Calculated properties

At the ωB97X-D3(BJ) level, the reactant complex of the gas-phase ligand exchange Co(CH2CHCH2)(CO)3 + BH3 → CoH(CO)3 + BH2CH2CHCH2 (singlet) shows a Co–C distance (bond broken in the reaction) of 2.04 Å, a Co-C Mayer bond order (bond broken by the reaction) of 1.85, a B–H distance (bond broken in the reaction) of 1.29 Å, a B-H Mayer bond order (bond broken by the reaction) of 0.57, a d(Co–H) for the bond formed by the reaction of 1.65 Å and a Co-H MBO (bond formed on reaction) of 0.37. According to ωB97X-D3(BJ), the ligand redistribution Co(CH₂CHCH₂)(CO)₃(g) + AlH₃(g) → CoH(CO)₃(g) + AlH₂(CH₂CHCH₂)(g) has a Co–C interatomic distance for the bond that reacts in the first reactant of 1.99 Å, a first-reactant Mayer bond order for the Co–C bond that undergoes reaction of 1.93, a Hirshfeld atomic charge on cobalt in reactant 1 of -0.02 e, a reacting Al-H bond distance in reactant 2 of 1.59 Å, a Mayer bond order of the reacting Al-H bond in the second reactant of 0.95 and a net atomic charge of Al in the second reactant from Hirshfeld analysis of 0.49 e. According to ωB97X-D3(BJ), the reactant complex of the gas-phase reaction CoCp(CO)2 + Si(OH)4 → Co(OSi(OH)3)(CO)2 + CpH (singlet; second reactant: a molecular model of a silanol, in a model with no Si-H; surface modeled: silica) has a Co–C distance (bond broken in the reaction) of 2.05 Å, a Co-C Mayer bond order (bond broken by the reaction) of 2.18, a H–O distance (bond broken in the reaction) of 0.97 Å, a H-O Mayer bond order (bond broken by the reaction) of 0.89, a d(Co–O) for the bond formed by the reaction of 3.36 Å and a Co-O MBO (bond formed on reaction) of 0.02.